Computed values

copper (Fm-3m), isolated 1.24 nm thick (111) slab, 6 atomic planes, ordered array of 9 N adatoms per nm² on the upper surface, at 300 K, current flow in the [10-1] direction / RPBE on rescaled r2SCAN geometries (remark: not checked against measurements) / ballistic conductance per width (Fermi level shifted by -0.2 eV) 11.5 G₀/nm / ballistic conductance per width (Fermi level shifted by -0.1 eV) 11.8 G₀/nm / ballistic conductance per width (Fermi level shifted by +0.1 eV) 11.0 G₀/nm / ballistic conductance per width (Fermi level shifted by +0.2 eV) 10.5 G₀/nm
an isolated pair of neutral Sc and Re atoms, lowest electronic state found, head-on collision, by centre-of-mass energy / scalar-relativistic ωB97M-V (remark: not checked against measurements) / distance of closest approach (at 300 eV) 0.841 Å / distance of closest approach (at 1000 eV) 0.620 Å / distance of closest approach (at 3000 eV) 0.4425 Å
NH3 adsorbed on Si0.5Ge0.5(100), with OH on each dimer's Si and H on its Ge, on alternate sides of the row, coverage 0.82 per nm², intact / ωB97M-V//r2SCAN+rVV10 (remark: not checked against measurements; one random arrangement of the alloy) / adsorption energy (negative if bound) -0.63 eV
a free-standing (101) film of 5 cation layers cut from tetragonal (P42/nmc) HfO2, indexed on a 3.6 × 3.6 × 5.2 Å cell, with 1 × (O added as a peroxide) on each face per 45 Å² cell / r2SCAN+rVV10 (remark: not checked against measurements; the k-mesh can miss a band edge) / electron affinity (from the bulk band edge, mean of both faces) 3.10 eV
O_i in amorphous InGaZnO4 with a low mass density of 5.24 g/cm³, charge 0, as a peroxide ion, with O bonded to Ga at 1.89 Å, Zn at 2.11 Å, and O bonded to Ga at 1.93 Å, Zn at 2.18 Å / r2SCAN meta-GGA (remark: a learned potential made the glass) / O-O bond length 1.483 Å / highest harmonic wavenumber of the defect's atoms, with the host held 886 cm-1 / mean Bader charge of that O -0.71 e
the reaction Mo(NH)(CO)* → Mo(NH)* + CO* on Mo/N-terminated β-Mo2N(001) / r2SCAN+rVV10//rev-vdW-DF2 (remark: the same calculation in rev-vdW-DF2 missed its lab check; an earlier saddle may be higher) / activation barrier from the adsorbed reactant 0.79 eV
cluster of 2 Pt atoms on the bare TiN(100) surface, not reacted with the substrate / DFT (PBEsol) (remark: the same calculation in r2SCAN+rVV10 missed its lab check) / energy of the heaped or upright form less the flat-lying form 0.46 eV
sublimation Ti2(C6H15NSi)2(NMe2)4(s) → Ti2(C6H15NSi)2(NMe2)4(g) (C6H15NSi has SMILES CC(C)(C)[Si](C)(C)[N-2]), molecular solid, P21/c, 2 f.u. per primitive cell / rev-vdW-DF2 (remark: this method missed its lab check on differences between like compounds) / change in zero-point energy on sublimation -2.9 kJ/mol
splitting of SiCl(CH3)3* into co-products SiCl(CH3)2* and CH3* on the (0001) face of ruthenium / harmonic transition-state theory on RPBE//rev-vdW-DF2 (remark: only an estimate, as no saddle converged; further bonds break past the saddle) / log10 of the backward rate constant in s⁻¹ (300 °C, per site at unit coverages) -5.6 / log10 of the reaction probability per collision from the gas (300 °C) -20.2
reaction TaCl2* + H* → TaCl* + HCl* on Al-terminated Al3Ta(110) / rev-vdW-DF2 (remark: this method puts whole depositions too far uphill) / reaction energy (each species adsorbed separately) 1.69 eV
uncovered W(110) surface, reaction MoCl4* → MoCl3* + Cl* (further dissociation; following MoCl5 → MoCl4* + Cl*; the grafted Mo is bonded to four W of the surface), surface supercell of 1.13 nm² / r2SCAN+rVV10 (remark: not checked against measurements) / reaction energy (to the product, at the best site found) -0.15 eV
Mo(321) slab with a BH adsorbate layer, A = 1.11 nm² / rev-vdW-DF2 / work function (0.9 per nm²) 4.50 eV / mean Bader charge per adsorbate (0.9 per nm²) -0.75 e / work function (2.7 per nm²) 4.62 eV / mean Bader charge per adsorbate (2.7 per nm²) -0.62 e / work function (5.4 per nm²) 4.70 eV / mean Bader charge per adsorbate (5.4 per nm²) -0.58 e
interstitial H at the (114)[1-10] symmetric tilt grain boundary in C11b WSi2, one impurity atom per 0.82 nm² / RPBE (remark: not checked against measurements) / segregation energy from an interstitial site in bulk WSi2 (negative if bound) (most stable site) -1.00 eV
Sn-doped SiGe (F-43m, 7.3×10²⁰ cm⁻³, 3.12% of Ge sites substituted), ordered alloy, neutral dopants in a periodic supercell, undoped r2SCAN lattice parameters, without SOC / TASK on r2SCAN geometries (remark: not checked against measurements) / shift of the valence band edge on doping (aligned at the host's cores) 0.028 eV / spectral weight kept by the valence band edge 99 % / share of the valence band edge on Sn 3.2 % / shift of the conduction band edge on doping (aligned at the host's cores) 0.000 eV / spectral weight kept by the conduction band edge 98 % / share of the conduction band edge on Sn 1.7 %
α-cristobalite SiO2(101) surface with 4.9 single silanol groups per nm², Cl atom (in C3H7ClSi; bonded to Si; accepting an H bond from O) of the adsorbed product of the step O-Si(nPr)Cl2* + H → O-Si(nPr)Cl* + HCl (earlier: Si(nPr)Cl3 binds at O-H and loses Cl as HCl), adsorbate coverage of 0.61 per nm² / PBEsol ΔSCF on r2SCAN+rVV10 geometries (remark: not checked against measurements; the product may have lower forms) / core-level Cl 2p3/2 binding-energy shift (relative to Cl bonded to Si in gaseous Si(nPr)Cl3) -0.70 eV
CaIrIn4 (Pmma), structure optimized with r2SCAN, axes chosen so that a > c > b / r2SCAN meta-GGA / mean Fermi velocity 7.63 ×10⁵ m/s